Calculated properties

c-BN, Pt substitutional on B (PtB)
functional: DD-RSH-CAM
closest platinum–nitrogen distance, charge state 0: 1.90 angstrom
Δr(Pt) from the lattice site, q = 0: 0.00 angstrom
closest platinum–nitrogen distance, charge state -1: 1.91 angstrom
Δr(Pt) from the lattice site, q = -1: 0.11 angstrom
closest platinum–nitrogen distance, charge state -2: 1.93 angstrom
Δr(Pt) from the lattice site, q = -2: 0.03 angstrom

monoclinic YAl₃N₄ in Cm, Pt substitutional on Al (PtAl), ordered compound, not a random alloy, Wyckoff site 2a, 4 × N at d_avg = 1.95 Å
functional: DD-RSH-CAM
closest platinum–nitrogen distance, charge state +3: 1.80 angstrom
Δr(Pt) from the lattice site, q = +3: 0.60 angstrom
closest platinum–nitrogen distance, charge state +2: 1.91 angstrom
Δr(Pt) from the lattice site, q = +2: 0.77 angstrom
closest platinum–nitrogen distance, charge state 0: 1.98 angstrom
Δr(Pt) from the lattice site, q = 0: 0.27 angstrom